Calculated properties

With MACE-MPA-0 (machine-learned potential), we obtain for Heusler MnCo2Si (space group Fm-3m) a Hill-averaged shear modulus G_H of 104.9 GPa, a VRH Young's modulus of 266.6 GPa, an elastic stiffness c11 of 269.1 GPa, an elastic stiffness c12 of 156.8 GPa, an elastic stiffness c44 of 159.2 GPa and a Hill-averaged Poisson ratio of 0.271.

With SevenNet-0 (machine-learned potential), we obtain for MoCrN2 (space group P3m1) a Hill-averaged shear modulus G_H of 65.68 GPa, a VRH Young's modulus of 184.1 GPa, an elastic stiffness c11 of 389.3 GPa, an elastic stiffness c12 of 236.9 GPa, an elastic stiffness c13 of 234.8 GPa and an elastic stiffness c33 of 685.3 GPa.

Calculations on Al2PAs (space group R3m) with MACE-MPA-0 (machine-learned potential) yield a Hill-averaged shear modulus G_H of 39.02 GPa, a VRH Young's modulus of 102.4 GPa, an elastic stiffness c11 of 152.1 GPa, an elastic stiffness c12 of 64.47 GPa, an elastic stiffness c13 of 55.80 GPa and an elastic stiffness c33 of 162.3 GPa.

Calculations on Ni3Co3Fe2 (space group Pmc21) with MACE-MPA-0 (machine-learned potential) yield a Hill-averaged shear modulus G_H of 87.99 GPa, a VRH Young's modulus of 227.4 GPa, a Hill-averaged Poisson ratio of 0.292, a polycrystalline P-wave velocity of 5.911 km/s, a transverse sound velocity v_t of the polycrystalline aggregate of 3.201 km/s and a Debye temperature (elastic) of 474.9 K.

Calculations on Co3IrRu3 (space group P3m1) with PET-OMat-S (machine-learned potential) yield a Hill-averaged shear modulus G_H of 131.9 GPa, a VRH Young's modulus of 334.9 GPa, an elastic stiffness c11 of 448.0 GPa, an elastic stiffness c12 of 155.1 GPa, an elastic stiffness c13 of 133.7 GPa and an elastic stiffness c33 of 437.6 GPa.

With SevenNet-l3i5 (machine-learned potential), we obtain for AgAu2Sb (space group P-6m2) a Hill-averaged shear modulus G_H of 7.10 GPa, a VRH Young's modulus of 20.74 GPa, an elastic stiffness c11 of 92.60 GPa, an elastic stiffness c12 of 85.63 GPa, an elastic stiffness c13 of 79.93 GPa and an elastic stiffness c33 of 130.9 GPa.

Calculations on Al2NP (space group P3m1) with DFT-PBEsol yield a Hill-averaged shear modulus G_H of 55.20 GPa, a VRH Young's modulus of 143.1 GPa, an elastic stiffness c11 of 184.5 GPa, an elastic stiffness c12 of 82.81 GPa, an elastic stiffness c13 of 66.93 GPa and an elastic stiffness c33 of 256.2 GPa.

With MACE-MPA-0 (machine-learned potential), we obtain for TiSn2PtSe8 (space group C2/m) a Hill-averaged shear modulus G_H of 13.70 GPa, a VRH Young's modulus of 35.34 GPa, a Hill-averaged Poisson ratio of 0.290, a polycrystalline P-wave velocity of 2.795 km/s, a transverse sound velocity v_t of the polycrystalline aggregate of 1.520 km/s and a Debye temperature (elastic) of 170.5 K.

Calculations on InLuN2 (space group P4/mmm) with DFT-PBE yield a Hill-averaged shear modulus G_H of 112.8 GPa, a VRH Young's modulus of 276.0 GPa, an elastic stiffness c11 of 331.7 GPa, an elastic stiffness c12 of 67.39 GPa, an elastic stiffness c13 of 100.5 GPa and an elastic stiffness c33 of 296.5 GPa.

Calculations on Al2GaInSb4 (space group P1) (P1 order with 54% unlike pairs) with PET-OMAD-S+D3(BJ) (machine-learned potential) yield a Hill-averaged shear modulus G_H of 25.53 GPa, a VRH Young's modulus of 65.77 GPa, a maximum phonon frequency at Γ (simulation cell) of 327.2 cm^-1, a ΔE relative to the Cm ordered structure (46% unlike pairs) of 1.866 meV/atom, a Hill-averaged Poisson ratio of 0.288 and a H_V (empirical estimate) of 3.855 GPa.

Calculations on V2W (space group Fd-3m) with PET-OMAD-S (machine-learned potential) yield a Hill-averaged shear modulus G_H of 83.24 GPa, a VRH Young's modulus of 222.8 GPa, an elastic stiffness c11 of 353.2 GPa, an elastic stiffness c12 of 168.1 GPa, an elastic stiffness c44 of 77.57 GPa and a Hill-averaged Poisson ratio of 0.338.

Calculations on TiCd2GeO6 (space group R3) with MACE-MPA-0 (machine-learned potential) yield a Hill-averaged shear modulus G_H of 46.25 GPa, a VRH Young's modulus of 125.3 GPa, an elastic stiffness c11 of 264.4 GPa, an elastic stiffness c12 of 130.2 GPa, an elastic stiffness c13 of 82.56 GPa and an elastic stiffness c33 of 200.9 GPa.

With SevenNet-l3i5 (machine-learned potential), we obtain for SnCu2O4 (space group I-42m) (remark: doubtful: it relaxed to a cell whose proportions differ from the given one's by over 8%) a Hill-averaged shear modulus G_H of 16.90 GPa, a VRH Young's modulus of 46.36 GPa, an elastic stiffness c11 of 171.5 GPa, an elastic stiffness c12 of 100.4 GPa, an elastic stiffness c13 of 51.86 GPa and an elastic stiffness c33 of 36.60 GPa.

Calculations on Ga3ScO6 (space group R3) with SevenNet-l3i5 (machine-learned potential) yield a Hill-averaged shear modulus G_H of 73.37 GPa, a VRH Young's modulus of 194.1 GPa, an elastic stiffness c11 of 314.9 GPa, an elastic stiffness c12 of 156.6 GPa, an elastic stiffness c13 of 110.3 GPa and an elastic stiffness c33 of 272.4 GPa.

With GFN1-xTB (tight binding), we obtain for Sn5Ge7 (space group P3) a Hill-averaged shear modulus G_H of 24.57 GPa, a VRH Young's modulus of 65.49 GPa, an elastic stiffness c11 of 98.57 GPa, an elastic stiffness c12 of 51.51 GPa, an elastic stiffness c13 of 41.64 GPa and an elastic stiffness c33 of 121.2 GPa.

Calculations on In5C3N (space group P63mc) with PET-OMat-S (machine-learned potential) yield a Hill-averaged shear modulus G_H of 49.03 GPa, a VRH Young's modulus of 125.2 GPa, an elastic stiffness c11 of 171.6 GPa, an elastic stiffness c12 of 77.02 GPa, an elastic stiffness c13 of 52.49 GPa and an elastic stiffness c33 of 144.3 GPa.

Calculations on Ni3CoZr4Si4 (space group Pm) with MACE-MPA-0 (machine-learned potential) yield a Hill-averaged shear modulus G_H of 83.63 GPa, a VRH Young's modulus of 213.3 GPa, a Hill-averaged Poisson ratio of 0.275, a polycrystalline P-wave velocity of 6.419 km/s, a transverse sound velocity v_t of the polycrystalline aggregate of 3.575 km/s and a Debye temperature (elastic) of 479.9 K.

With MACE-MPA-0 (machine-learned potential), we obtain for Hg2CuMn (space group P4/mmm) a Hill-averaged shear modulus G_H of 20.53 GPa, a VRH Young's modulus of 56.90 GPa, an elastic stiffness c11 of 98.91 GPa, an elastic stiffness c12 of 71.02 GPa, an elastic stiffness c13 of 79.10 GPa and an elastic stiffness c33 of 92.44 GPa.

With MACE-MPA-0 (machine-learned potential), we obtain for HgSiNAs (space group P3m1) a Hill-averaged shear modulus G_H of 17.26 GPa, a VRH Young's modulus of 48.56 GPa, an elastic stiffness c11 of 137.2 GPa, an elastic stiffness c12 of 65.63 GPa, an elastic stiffness c13 of 51.71 GPa and an elastic stiffness c33 of 166.1 GPa.

With WC, we obtain for CuAu-ordered GaInSb2 (remark: doubtful) a Hill-averaged shear modulus G_H of 22.46 GPa, a VRH Young's modulus of 58.00 GPa, a Hill-averaged Poisson ratio of 0.291, a H_V (empirical estimate) of 3.391 GPa, a polycrystalline P-wave velocity of 3.713 km/s and a transverse sound velocity v_t of the polycrystalline aggregate of 2.015 km/s.

Calculations on B3InP4 (space group P-4m2) with MACE-MPA-0 (machine-learned potential) yield a Hill-averaged shear modulus G_H of 41.52 GPa, a VRH Young's modulus of 110.4 GPa, an elastic stiffness c11 of 188.0 GPa, an elastic stiffness c12 of 36.28 GPa, an elastic stiffness c13 of 87.98 GPa and an elastic stiffness c33 of 174.9 GPa.

With SevenNet-l3i5 (machine-learned potential), we obtain for In2Cu2S3Se (space group C2) a Hill-averaged shear modulus G_H of 20.26 GPa, a VRH Young's modulus of 54.79 GPa, a Hill-averaged Poisson ratio of 0.352, a polycrystalline P-wave velocity of 4.262 km/s, a transverse sound velocity v_t of the polycrystalline aggregate of 2.036 km/s and a Debye temperature (elastic) of 241.2 K.

With PET-OMat-S (machine-learned potential), we obtain for In8N5P3 (space group P3m1) a Hill-averaged shear modulus G_H of 36.10 GPa, a VRH Young's modulus of 94.77 GPa, an elastic stiffness c11 of 130.9 GPa, an elastic stiffness c12 of 55.76 GPa, an elastic stiffness c13 of 58.95 GPa and an elastic stiffness c33 of 151.0 GPa.

With MACE-MPA-0 (machine-learned potential), we obtain for CsCl-type HgLa a Hill-averaged shear modulus G_H of 14.85 GPa, a VRH Young's modulus of 40.36 GPa, an elastic stiffness c11 of 60.21 GPa, an elastic stiffness c12 of 41.32 GPa, an elastic stiffness c44 of 20.11 GPa and a Hill-averaged Poisson ratio of 0.359.

With optB88-vdW, we obtain for 1T-PtS2 (space group P-3m1) a Hill-averaged shear modulus G_H of 38.18 GPa, a VRH Young's modulus of 92.60 GPa, an elastic stiffness c11 of 204.8 GPa, an elastic stiffness c12 of 60.50 GPa and an elastic stiffness c13 of 29.31 GPa.

With CHGNet 0.3.0 (machine-learned potential), we obtain for HfGeO4 (space group R-3m) a Hill-averaged shear modulus G_H of 58.57 GPa, a VRH Young's modulus of 162.1 GPa, an elastic stiffness c11 of 371.4 GPa, an elastic stiffness c12 of 213.6 GPa, an elastic stiffness c13 of 234.0 GPa and an elastic stiffness c33 of 216.0 GPa.

With PET-OMat-S (machine-learned potential), we obtain for Fe2Co4GePb (space group P4/mmm) a Hill-averaged shear modulus G_H of 50.44 GPa, a VRH Young's modulus of 135.6 GPa, an elastic stiffness c11 of 220.1 GPa, an elastic stiffness c12 of 64.42 GPa, an elastic stiffness c13 of 141.1 GPa and an elastic stiffness c33 of 199.0 GPa.

Calculations on Al4GaP5 (space group R3m) with GFN1-xTB (tight binding) yield a Hill-averaged shear modulus G_H of 38.19 GPa, a VRH Young's modulus of 96.64 GPa, an elastic stiffness c11 of 127.2 GPa, an elastic stiffness c12 of 43.25 GPa, an elastic stiffness c13 of 35.40 GPa and an elastic stiffness c33 of 135.0 GPa.

Calculations on BiPd2InSb2 (space group R3m) with PET-OMat-S (machine-learned potential) yield a Hill-averaged shear modulus G_H of 14.79 GPa, a VRH Young's modulus of 41.72 GPa, an elastic stiffness c11 of 97.76 GPa, an elastic stiffness c12 of 68.56 GPa, an elastic stiffness c13 of 67.82 GPa and an elastic stiffness c33 of 94.48 GPa.

With MACE-MPA-0 (machine-learned potential), we obtain for rocksalt LaAs (space group Fm-3m) a Hill-averaged shear modulus G_H of 42.79 GPa, a VRH Young's modulus of 104.4 GPa, an elastic stiffness c11 of 145.5 GPa, an elastic stiffness c12 of 20.31 GPa and an elastic stiffness c44 of 33.03 GPa.

With PET-OMAD-S (machine-learned potential), we obtain for AlCuTe2 (space group R-3m) a Hill-averaged shear modulus G_H of 29.67 GPa, a VRH Young's modulus of 78.68 GPa, a Hill-averaged Poisson ratio of 0.326, a polycrystalline P-wave velocity of 4.165 km/s, a transverse sound velocity v_t of the polycrystalline aggregate of 2.116 km/s and a Debye temperature (elastic) of 253.3 K. When AlCuTe2 (chalcopyrite, I-42d) is measured, the Debye temperature is 303 K.

Calculations on In4PAs3 (space group Pmm2) with PET-MAD-S 1.6 (machine-learned potential) yield a Hill-averaged shear modulus G_H of 25.26 GPa, a VRH Young's modulus of 66.13 GPa, a Hill-averaged Poisson ratio of 0.309, a H_V (empirical estimate) of 3.814 GPa, a polycrystalline P-wave velocity of 4.131 km/s and a transverse sound velocity v_t of the polycrystalline aggregate of 2.172 km/s.